hydroxylated ZrO2(-111) in the monoclinic phase, with 4.5 bridging OH/nm², reaction O-H* + MoCp2H2 → O-MoH2(C5H5)* + CpH (MoCp2H2 = bis(cyclopentadienyl)dihydridomolybdenum), 1.33 nm² supercell, gas pressure 10 Pa
functional: transition-state theory on rev-vdW-DF2//r2SCAN+rVV10
remark: this method missed its lab check on sticking probabilities
log k_b (base 10, backward reaction, s⁻¹) at 250 °C: 7.0
log10 of the fraction of impinging molecules that react at 250 °C: -11.4

amorphous InGaZnO4 quenched at 3 K/ps, O atom (bonded to 2 Ga and 2 Zn; 3.95 Å from the defect) at interstitial H (charge -1; as H on metal; nearest metals Zn at 1.7 Å, Ga at 1.8 Å, Ga at 3.0 Å, Zn at 3.3 Å and Ga at 3.3 Å)
functional: DFT-r2SCAN
remark: not checked against measurements; a learned potential made the glass; usually not the lowest form at this charge; includes a lasting rearrangement of the glass; without the cell's charged background, about 0.2 eV higher per unit of positive charge; with the core hole its sign may differ
initial-state O 1s binding energy relative to the average for oxygen in the defect-free film: 0.79 eV
O 1s binding energy shift in the initial-state approximation, relative to the same atom without the defect: 0.08 eV

the aqueous cleavage of the Si-O bond of Si(OSiH3)3-OSiH3 (a cluster model of SiO2) by HF2⁻, 3 further explicit waters, etchant at 1 mol/L, associative path
functional: ωB97M-V/SMD//B3LYP-D4
remark: this method missed its lab check
free energy of the pre-reaction complex with respect to the isolated reactants at 25 °C: 37.5 kJ mol⁻¹
G_rel of the 1st TS (forming Si–F bond, 25 °C, zero at separated reactants): 52.6 kJ mol⁻¹
Gibbs free energy at 25 °C of adduct intermediate Int1 referenced to the infinitely separated reactants: 36.7 kJ mol⁻¹
free energy of intermediate 2 (an adduct) with respect to the isolated reactants at 25 °C: 38.3 kJ mol⁻¹
free energy of the third transition state (Si-O bond breaking) with respect to the isolated reactants at 25 °C: 54.1 kJ mol⁻¹
G(product complex) − G(separated reactants) at 25 °C: 12.4 kJ mol⁻¹

polar orthorhombic (Pca21) HfO2 with Ce on 6.25% of the cation sites, clamped to the polar phase's (001) plane at 0% biaxial strain, in its own lowest orientation, one quasi-random Hf30Ce2O64 cell
functional: HSE06 on r2SCAN+rVV10 geometries
remark: not checked against measurements
calculated E_gap (counting any defect levels): 4.01 eV